DFT results

Calculations on rhombohedral intermetallic Ni2AuSn4 (R-3m) with DFT (r2SCAN) yield a V/N of 19.7 Å³ per atom.